PBEsol run on t-HfO2:Sr (P42/nmc) with 3.12% Sr on the cation sublattice and 1.56% charge-compensating V_O on the O sublattice, film constrained in plane to the (001) net of the polar phase, biaxially strained by -3%, own lowest-energy orientation, alloy modeled by one Hf31SrO63 SQS (remark: not checked against measurements; the tetragonal cell is distorted, and is tetragonal only on average) finished: orientationally averaged ε∞ = 5.10
r²SCAN+rVV10 run on Al,W-codoped polar orthorhombic Hf0.5Zr0.5O2 (Pca2₁) with 12.5% Al and 6.25% W on the cation sites, relaxed lattice parameters and positions (zero stress), one Hf13Zr13Al4W2O64 SQS, no configurational averaging (remark: not checked against measurements) finished: orientationally averaged ε∞ = 4.82
r2SCAN run on Ce-doped tetragonal HfO2 (P42/nmc) with 12.5% of the cation sites substituted, film constrained in plane to the (001) net of the polar phase, biaxially strained by 0%, own lowest-energy orientation, alloy modeled by one Hf28Ce4O64 SQS (remark: not checked against measurements; the tetragonal cell is distorted, and is tetragonal only on average) finished: orientationally averaged ε∞ = 5.01
HSE06 run on HfO2:Gd,F (P21/c monoclinic) with 6.25% cation-site Gd and 3.12% anion-site F, relaxed lattice parameters and positions (zero stress), one Hf30Gd2O62F2 SQS, no configurational averaging (remark: not checked against measurements) finished: orientationally averaged ε∞ = 4.18